HgCrO4 (P21/c): theory against experiment

Density
- calculated, r2SCAN+U: 6.06 g/cm³
- calculated, r2SCAN+rVV10: 6.37 g/cm³
- calculated, r²SCAN: 6.07 g/cm³
- experiment: 6.14 g/cm³